Computed values

formula	symmetry	system	functional	remark	result
Q³ α-cristobalite SiO$_2$(101) surface (4.9 SiOH nm⁻²)	-	band of the antisymmetric N-C stretch of CH3 bonded to N (the higher in wavenumber of 2 such; one mode per cell) at the reacting site after the step O-H* + SiMe2(NMe2)2 → O-SiMe(NMe2)2* + CH4, 1.6 nm² surface cell	rev-vdW-DF2	the product may have lower forms	mean length of the stretching bonds 1.453 Å
N diffusion along the coincidence interface of Cu(111) with Ta-terminated WC-type TaN(0001)	-	matched at 4:3 surface cells, rotated by 30°, TaN strained by -0.6% and -0.6%	r2SCAN	this method missed its lab check; an idealized interface	segregation energy from its most stable site in bulk Cu (negative if bound) -2.77 eV
antipolar Pbca polymorph of HfO$_2$ co-substituted with aluminum (6.25% of metal sites) and gadolinium (6.25% of metal sites) and compensated by oxygen vacancies (3.12% of oxygen sites)	-	relaxed lattice parameters and positions (zero stress), one Hf$_{28}$Al$_2$Gd$_2$O$_{62}$ SQS, no configurational averaging	PBEsol	not checked against measurements	shortest edge of the pseudocubic cell 5.019 Å; middle edge of the pseudocubic cell 5.055 Å; longest edge of the pseudocubic cell 5.196 Å
orthorhombic molybdenum mononitride	Pnma, #62	Ir diffusing by the vacancy mechanism, replacing molybdenum, paired with a molybdenum vacancy, axes b < c < a, rich limits from the pure elements or spontaneous vacancy formation, competing compounds not considered	r2SCAN	this method missed its lab check; the perfect host can distort, which makes this less sure; diffusion in real samples may be far faster	activation energy of diffusion with equilibrium vacancies (Mo-rich) 3.16 eV; activation energy of diffusion with equilibrium vacancies (N-rich) 2.13 eV
the reaction ScI3* → ScI2* + I* on Al/Sc-terminated Al3Sc(111) precovered with 5.2 C2H5 per nm²	-	1.16 nm² cell	rev-vdW-DF2	this method missed its lab check on clean surfaces' barriers; the layer rearranges into a higher form than its reference, and a lower one may exist; getting through the layer probably has a higher barrier; only an estimate, as no saddle converged; it binds differently on the clean surface	energy of the transition state less that on the clean surface, both relative to the gas 2.62 eV
the reaction Cu(hfac)(vtms)* → Cu(vtms)* + hfac* on Al/Cu-terminated θ-CuAl2(101)	-	hfac: hexafluoroacetylacetonate, vtms: vinyltrimethylsilane, SiC5H12	rev-vdW-DF2	-	Cu-O distance in the transition state (breaking bond) 2.63 Å; magnitude of the transition state's imaginary frequency (rigid slab) 37 cm-1; net Bader charge on the adsorbate in the transition state -1.62 e; zero-point correction to the forward barrier 0.00 eV
H interstitial near the interface of SiO$_2$ and Si$_{0.5}$Ge$_{0.5}$(001) strained to Si	-	interface 1, 8.6 Å into the Si$_{0.5}$Ge$_{0.5}$, charge-dependent bonding: 1 Ge + 1 Si (q = +1), 1 Si (q = -1)	HSE06	one site in one model; this method missed its lab check	isotropic Ge-73 hyperfine coupling of the atom with the most spin (charge state 0) -68.8 MHz
adsorbed SiCl$_4$ on tetragonal MoSi$_2$(112) (Si termination, 19.4 Mo/nm² preadsorbed)	-	supercell area of 1.24 nm²	rev-vdW-DF2	this method missed its lab check on clean surfaces; an adsorbed state may be short-lived; it may split as it lands; it binds differently on the clean surface	change in adsorption energy from the clean surface (positive if weaker) -0.62 eV
CdI2-type hafnium disulfide	-	Bi on the S site (BiS)	DD-RSH-CAM	a charge may not be stable; this method missed its lab check on levels	zero phonon line (hole capture at charge -1) 1.47 eV; relaxation energy (hole capture at charge -1) 0.39 eV; mean phonon energy (hole capture at charge -1) 23 meV; lower bound on the Huang Rhys factor (hole capture at charge -1) 16.7; classical barrier to nonradiative capture (hole capture at charge -1) 0.76 eV; emission peak if radiative (hole capture at charge -1) 1.08 eV
amorphous In-Zn-O with In:Zn = 5:1	-	O atom (neighbours In at 2.10 Å (which has 5 O), In at 2.13 Å (6 O), In at 2.25 Å (6 O), In at 2.42 Å (5 O); 3.06 Å from the defect) at an O vacancy with one H 3.6 Å away (charge 0; as H on metal; the missing O was bonded to 4 In; the metals nearest to the vacant site are In at 2.0 Å, In at 2.2 Å, In at 2.4 Å, In at 2.5 Å and In at 3.5 Å)	r2SCAN	not checked against measurements; a learned potential made the glass; it may ionize in a larger cell; this form is never the stable one in HSE06	isotropic ¹⁷O hyperfine coupling -43.4 MHz; principal ¹⁷O hyperfine value (smallest in size) -36.4 MHz; principal ¹⁷O hyperfine value (middle in size) -36.7 MHz; principal ¹⁷O hyperfine value (largest in size) -57.1 MHz
initially bare monoclinic HfO2(-111), then modified (added HF: 0.8 per nm²)	-	recoil ejection of F from the surface, kick along the outward normal to the F atom, which has 2 F-Hf bonds to the surface and lies 0.81 Å below the highest atom, 1.31 nm² cell at 0 K	r²SCAN molecular dynamics	not checked against measurements	outward kinetic energy left to the F once it has escaped (estimated after a recoil of 8.936 eV) 0.56 eV; outward kinetic energy left to the F once it has escaped (estimated after a recoil of 10.81 eV) 2.47 eV
gas-phase protolysis Ni(CH2CHCH2)Cp + H2O2 → Ni(OOH)Cp + CH3CHCH2	-	-	ωB97M-V//ωB97X-D3(BJ)	-	Eckart tunneling factor at the highest transition state (100 °C, triplet path) 2.9; Eckart tunneling factor at the highest transition state (200 °C, triplet path) 1.9; Eckart tunneling factor at the highest transition state (300 °C, triplet path) 1.5; Eckart tunneling factor at the highest transition state (400 °C, triplet path) 1.4